According to PBEsol, Fe2 La1 P1 Si1 (space group I4mm) has a formation energy of -0.90 eV per atom.

According to HSE06, Hf2RhNi intermetallic (space group P4/mmm) has a formation energy of -0.66 eV per atom.

According to RPA@r²SCAN, Mg1 S1 Se2 Zn2 (space group P3m1) has a formation energy of -0.97 eV per atom.

At the r²SCAN+rVV10 level, Cd1 S1 Te4 Zn4 (space group Imm2) shows a formation energy of -0.60 eV per atom.

According to r²SCAN, the cesium rubidium vanadium phosphide CsRbV2P4 (space group F-43m) has a formation energy of -0.44 eV per atom.

According to HSE06, AuZn intermetallic (space group I41/amd) (remark: doubtful: it includes the strain energy of another functional's geometry) has a formation energy of -0.25 eV per atom. In the lab, AuZn (Pm-3m) shows a formation enthalpy of -46.1 kJ/mol (298 K).

According to r²SCAN+D3(BJ)-ATM, the potassium rubidium copper phosphide KRb2Cu3P2 (space group R-3m) has a formation energy of -0.37 eV per atom.

At the HSE06 level, the strontium magnesium thallium chloride SrMgTl2Cl6 (space group R-3) shows a formation energy of -1.83 eV per atom.